First-principles data

- reaction Ti(N(CH3)2)3(Cp)* + H* → Ti(N(CH3)2)2(Cp)* + HN(CH3)2* on Si-terminated C49-TiSi2(021) (axes a < c < b): r²SCAN+rVV10//rev-vdW-DF2 (remark: the same calculation in rev-vdW-DF2 missed its lab check; the saddle is only one stage's, and another may be higher; DFT didn't follow the whole path) reaction barrier referenced to the separately adsorbed reactants 1.34 eV
- C$_{2}$H$_{2}$ on Ru(0001) with every fcc hollow filled by H, undissociated, 0.99 molecules/nm²: r²SCAN+rVV10 (remark: at best metastable, as a reacted form is lower in r2SCAN+rVV10; a bond of the surface opens) adsorption-induced deformation energy of the surface 1.89 eV, deformation energy of the adsorbate 3.08 eV, interaction energy of adsorbate and substrate frozen in their adsorbed geometries -6.55 eV, nonlocal correlation contribution to the adsorption energy (dispersion) -0.27 eV, ΔZPE_ads 0.14 eV, highest harmonic vibrational frequency of the adsorbate 3113 cm-1
- gas-phase reaction WOCl4 → WCl4 + O: rev-vdW-DF2//PBE0-D3(BJ) (remark: not checked against measurements) heat of reaction, ΔH, at 298 K 663.6 kJ/mol
- TaN (space group P-6m2), WC-type structure, in tension along [0001], other stresses relaxed: r²SCAN minimum acoustic wave modulus ρv_min² (10% strain in tension) 127.8 GPa, minimum acoustic wave modulus ρv_min² (15% strain in tension) 70.0 GPa
- elementary step Al(C$_{2}$H$_{5}$)$_{3}$Cl* + TiCl$_{3}$* → Al(C$_{2}$H$_{5}$)$_{2}$Cl* + Ti(C$_{2}$H$_{5}$)Cl$_{3}$* on Al-terminated Al$_{3}$Ti(110): RPBE//rev-vdW-DF2 (remark: this method puts whole depositions too far uphill) ΔE$_{rxn}$ (species adsorbed separately) -0.23 eV
- cleavage of hydrogen from surface-bound CH$_{2}$NH, with CH$_{2}$N and H both staying adsorbed, on tetragonal MoSi$_{2}$(112) terminated by silicon: RPBE//rev-vdW-DF2 activation energy from the adsorbed reactant 1.38 eV, apparent activation barrier, referenced to the gas-phase reactant 0.26 eV
- β-Si$_{3}$N$_{4}$(0001) surface with 6.0 NH$_{2}$ and 6.0 NH groups per nm², Ru atom (in C7H9Ru; bonded to 5 C, and to 2 N of the surface) of the adsorbed product of the step N-H* + Ru(EtCp)2 → N-Ru(EtCp)* + EtCpH, coverage = 0.67/nm2: PBEsol ΔSCF on r²SCAN+rVV10 geometries (remark: not checked against measurements; the product may have lower forms; less sure for a transition metal in a compound) core-level Ru 3d5/2 binding-energy shift (relative to Ru bonded to 10 C in gaseous Ru(EtCp)2) -1.35 eV
- breakup of the free negative ion IrHCl₂⁻ into IrCl₂ and H⁻ fragments: ωB97M-V//ωB97X-D3(BJ) (remark: not checked against measurements) dissociation energy at 0 K 4.85 eV